Calculated properties

1. the gas-phase protolysis SiH2FN(CH3)2 + HF → SiHF2N(CH3)2 + H2: transition-state theory with Eckart tunneling on ωB97M-V//ωB97X-D3(BJ) (remark: this method missed its lab check on rates) log10 of the rate constant in cm³ molecule⁻¹ s⁻¹ (100 °C, high-pressure limit) -27.1, log10 of the rate constant in cm³ molecule⁻¹ s⁻¹ (200 °C, high-pressure limit) -24.2, log10 of the rate constant in cm³ molecule⁻¹ s⁻¹ (300 °C, high-pressure limit) -22.2, log10 of the rate constant in cm³ molecule⁻¹ s⁻¹ (400 °C, high-pressure limit) -20.9